[LDA] zinc nickel oxide (ZnNi2O4) (I41/a, No. 88): magnetization M = 0.28 μ_B/atom
[LDA] vanadium molybdenum selenide (VMoSe4) (P-6m2, No. 187), same cell size and shape as NbMoSe4: magnetization M = 0.12 μ_B/atom
[PBE+U] nickel mercury fluoride (NiHgF3) (Pm-3m, No. 221): magnetization M = 0.41 μ_B/atom
[PBEsol] TaWCo6 intermetallic (P-6m2, No. 187) (remark: doubtful): magnetization M = 0.01 μ_B/atom
[r²SCAN] cadmium indium iron oxide (Cd2InFeO5) (P63/mmc, No. 194): magnetization M = 0.55 μ_B/atom
[PBE] Mn2AsCl (P4mm, No. 99), +2.4% equibiaxial strain in (001): magnetization M = 0.00 μ_B/atom
[r²SCAN] Co3Fe intermetallic (Pm-3m, No. 221), same cell size and shape as Pt3Fe: magnetization M = 2.23 μ_B/atom
[PBE] SrMnSi2 (I4/mmm), at 2 GPa: magnetization M = 0.51 μ_B/atom
[PBEsol] WNbCrN3 (R32): magnetization M = 0.24 μ_B/atom
[r²SCAN] Ni3CuO2F6 (P21/c, No. 14): magnetization M = 0.75 μ_B/atom
[LDA] FeZnPBr, two-dimensional crystal (remark: not the ground state): magnetization M = 0.73 μ_B/atom
[SCAN] TiTaO4 (P-421m), -2.25% biaxial strain in the (001) plane, other dimensions held: magnetization M = 0.17 μ_B/atom
[r²SCAN] Nd2NiO4 (Fmmm): magnetization M = 0.00 μ_B/atom
[r²SCAN] AlTaCo6 intermetallic (P4/mmm, No. 123): magnetization M = 0.72 μ_B/atom
[PBE+U] strontium lanthanum manganese oxide (Sr2LaMn3O9) (C2/m, No. 12): magnetization M = 0.67 μ_B/atom
[r²SCAN] cesium thallium iron fluoride (CsTl2FeF5) (P4/mbm, No. 127): magnetization M = 0.45 μ_B/atom
[RPBE] Ni2PClBr2, two-dimensional crystal, uniaxial strain of -1.5% in the sheet plane, transverse to the shortest primitive vector: magnetization M = 0.19 μ_B/atom
[PBE+U] rubidium manganese lead fluoride (RbMnPbF7) (Cmcm, No. 63): magnetization M = 0.00 μ_B/atom
[PBE] ZnMn2Te4 (Fd-3m), +1.5% biaxial strain in the (111) plane: magnetization M = 1.13 μ_B/atom
[PBE] FeB3C (P21/c, No. 14): magnetization M = 0.00 μ_B/atom
[LDA] Ba2HfRuO6 (P4/mmm) (remark: not the ground state): magnetization M = 0.05 μ_B/atom
[r²SCAN] cobalt zinc chromium oxide (Co3ZnCr2O8) (C2, No. 5): magnetization M = 0.00 μ_B/atom
[PBEsol] Fe2PtPd intermetallic (Cmmm, No. 65), at 4 gigapascals: magnetization M = 1.60 μ_B/atom
[r²SCAN] Ni4TiGeO8 (F-43m): magnetization M = 0.00 μ_B/atom